Simulation summary

[DFT (r2SCAN)] α-PbO, two-dimensional structure, layer number N = 1: CBM depth below vacuum = 1.70 eV
[DFT (r2SCAN)] Cu, (111) film, about 10 Å thick: near-Fermi-level density of states (DOS, window half-width ≈ 0.2 eV) = 0.299 states/eV per atom
[DFT (PBE)] Co2Ta4N [Fd-3m, No. 227], neutral point defect C_i, 28-atom supercell, referenced to the pure elements: defect formation energy = -0.07 eV
[DFT (LDA)] Mo3NbS8 [Pmm2, No. 25], neutral point defect Nb_Mo (site 3 of 3), 24-atom supercell, referenced to the pure elements (remark: doubtful: it includes the strain energy of another functional's geometry): defect formation energy = -0.50 eV
[DFT (PBEsol)] AlBNSb [R3m, No. 160], point defect Si_Al, substituted fraction x = 1/7: near-Fermi-level density of states (DOS, window half-width ≈ 0.4 eV) = 0.187 states/eV per atom
[vdW-DF-C09] Ti2FeS4 [C2/m, No. 12] (remark: doubtful: it includes the strain energy of another functional's geometry): formation energy = -1.42 eV/atom
[PBE+D3] Sn2GeSi(11-20) surface [R3m, No. 160], 8.6 Å thick hydrogen-passivated film: CBM depth below vacuum = 3.44 eV
[DFT (PBE)] Ca4ZnO5 [I4/m], (110) surface, 10.6 Å film: surface energy per unit area = 1.06 J/m^2
[vdW-DF-C09] Ni2MnSi, (110) slab, approx. thickness 8 Å, Fe instead of the outermost Mn: near-Fermi-level density of states (DOS, window half-width ≈ 0.2 eV) = 0.852 states/eV per atom, DOS spin polarization near EF = -38.47 %, highest spin magnetic moment among all atomic sites = 3.118 μ_B
[DFT (PBEsol)] AuCuIn2O4 [C2/m]: V/N = 14.0 Å3/atom
[DFT (PBEsol)] Mn2SiGe [P21]: a = 4.566 Å, b lattice parameter = 4.565 Å, c lattice constant = 4.569 Å, theoretical density = 7.344 g/cm3, mean nearest-neighbour (NN) spacing = 2.312 Å, β (conventional cell) = 90.67 degrees
[DFT (r2SCAN)] GaAlLi2O4 [Pc, No. 7] (remark: doubtful): hole eff. mass (directional harmonic avg.) = 1.348 m₀
[LAK] post-perovskite IrCaO3: near-Fermi-level density of states (DOS, window half-width ≈ 0.4 eV) = 0.236 states/eV per atom, DOS spin polarization near EF = -73.49 %, highest spin magnetic moment among all atomic sites = 0.657 μ_B
[PBE+D3(BJ)] Sn2S3Se [P3m1, No. 156], point defect Sb_Sn (site 4 of 4), substituted fraction x = 1/12: calculated HOMO-LUMO energy gap ΔEHL = 0.000 eV
[DFT (PBE)] Si2GeN4 [P21/m]: a = 7.793 Å, b lattice parameter = 2.985 Å, c lattice constant = 7.824 Å, β (conventional cell) = 119.7 degrees
[MACE-MPA-0 (machine-learned potential)] AgCo [P-6m2, No. 187]: V/N = 14.7 Å3/atom
[AM05] Al10As2Sb5P3 [Pm, No. 6]: mixing energy relative to Al5AsSb4 and Al5AsP4 in the R3m structure = 31.14 meV atom⁻¹
[DFT (PBEsol)] Ru2LaP2 [I4/mmm, No. 139]: formation energy = -1.09 eV/atom
[DFT (PBE)] CdPb3Se4 [Pm-3m]: formation energy = -0.51 eV/atom
[HSE06@PBE] AlGaSb2(11-20) surface [P3m1, No. 156], thickness t = 6.5 Å: calculated Eg (direct) = 1.420 eV
[DFT (PBE)] NbLa3O7 [Cmcm, No. 63], neutral point defect V_O (next to 2 Nb), 44-atom supercell, referenced to the pure elements: defect formation energy = 5.88 eV
[DFT (PBE)] HfWN2 [P-6m2]: V/N = 11.1 Å3/atom
[DFT (r2SCAN)] SnNiAu(001) surface [I4/mmm, No. 139], thickness t = 12.5 Å: mean nearest-neighbour (NN) spacing = 2.662 Å, separation of the film's two opposite outermost atomic planes = 9.904 Å, min. internuclear distance = 2.627 Å
[DFT (r2SCAN)] Sc3AlN4 [Pm-3m]: formation energy = -1.88 eV/atom